DFT results

rhombohedral In₃₃As₂₈S₇ (space group R3, no. 146) | r2SCAN+rVV10 | Young modulus: 59 GPa
triclinic In₃WO₆ (space group P-1, no. 2) | r2SCAN+U | Young modulus: 163 GPa
tetragonal Cu₂RhIrRe₂S₈ (space group I-42m, no. 121) | HSE06 | Young modulus: 164 GPa | modulus of rigidity: 63 GPa | bulk modulus B: 136 GPa
hexagonal GaSnSb (space group P6₃mc, no. 186) | r2SCAN+rVV10 | Young modulus: 75 GPa
Cu5FeRh6O13 (space group P-6m2) | r2SCAN+U | Young modulus: 134 GPa